First-principles data

DFT-r2SCAN predicts that PrRuSn(101) (Pnma) (terminated by Pr over Sn, Pr and Ru) has an outward relaxation of surface Pr atoms relative to the slab center of -0.12 Å.